| Formula | Symmetry | Case | Functional | Result |
|---|---|---|---|---|
| Cu3Se2 | R32, No. 155 | lattice fixed to that of Pd3Se2 | SevenNet-l3i5 (machine-learned potential) | elastic constant C44 11.99 GPa; Poisson's ratio (Hill average) 0.308; longitudinal speed of sound in a polycrystal 2.835 km/s; transverse speed of sound in a polycrystal 1.494 km/s; elastic Debye temperature 184.1 K |
| Ba2PdSe | R-3m, No. 166 | - | MACE-MPA-0 (machine-learned potential) | elastic constant C44 18.06 GPa; Poisson's ratio (Hill average) 0.281; longitudinal speed of sound in a polycrystal 3.214 km/s; transverse speed of sound in a polycrystal 1.775 km/s; elastic Debye temperature 177.7 K |
| ZrP2O6H2 | P-3m1, No. 164 | lattice fixed to that of ZrP2O6F2 | SevenNet-0+D3(BJ) (machine-learned potential) | elastic constant C44 11.31 GPa; Poisson's ratio (Hill average) 0.228 |
| SrCaO2 | P-3m1, No. 164 | - | rigid-ion Morse (force field) | elastic constant C44 43.54 GPa; Poisson's ratio (Hill average) 0.282; longitudinal speed of sound in a polycrystal 5.935 km/s; transverse speed of sound in a polycrystal 3.269 km/s; elastic Debye temperature 436.6 K |
| Cu2CdSiSe4 | I-42m, No. 121 | - | PET-MAD-S 1.6+D3(BJ) (machine-learned potential) | elastic constant C44 33.84 GPa; Poisson's ratio (Hill average) 0.342; longitudinal speed of sound in a polycrystal 4.220 km/s; transverse speed of sound in a polycrystal 2.068 km/s; elastic Debye temperature 246.8 K |
| CdHgSe2 | P-4m2 | - | PET-OMat-S (machine-learned potential) | elastic constant C44 21.71 GPa; Poisson's ratio (Hill average) 0.345; longitudinal speed of sound in a polycrystal 3.109 km/s; transverse speed of sound in a polycrystal 1.514 km/s; elastic Debye temperature 162.3 K |
| MgPdRuGe2 | I-4m2, No. 119 | - | MACE-MPA-0 (machine-learned potential) | elastic constant C44 1.33 GPa; Poisson's ratio (Hill average) 0.460 |
| TiTa3Co8 | P3m1, No. 156 | - | PET-OMat-S (machine-learned potential) | elastic constant C44 69.75 GPa; Poisson's ratio (Hill average) 0.300; longitudinal speed of sound in a polycrystal 5.283 km/s; transverse speed of sound in a polycrystal 2.826 km/s; elastic Debye temperature 404.7 K |